Calculated properties

With PET-MAD-S 1.6 (machine-learned potential), we obtain for ordered BaIn2.5Al1.5 (P-4m2) (at a pressure of 1 GPa) an average volume per atom of 26.9 Å^3/atom. Calculations on Ta2RuN3 (P-6) with PBEsol yield an average volume per atom of 11.1 Å^3/atom. With PBEsol, we obtain for Hf2ZrCo3 (P4/mmm) an average volume per atom of 15.1 Å^3/atom. With rVV10, we obtain for Nb3MoRu2 (P4/mmm) (+1.5% uniaxial strain along [001]) an average volume per atom of 16.7 Å^3/atom.